OFR2 predicts that neutral antisite Sc on the Ag sublattice (next to 6 Ag and 8 Sc) in Ag<sub>3</sub>Sc<sub>2</sub> (#139) (Sc-rich case, periodic cell with 25 atoms) (remark: doubtful: it includes the strain energy of another functional's geometry) has a defect formation energy of 0.57 eV. OFR2 predicts that TiAlNb2C4 (C2/m) has a near-Fermi-level density of states (DOS, window half-width ≈ 0.2 eV) of 0.212 states/eV per atom.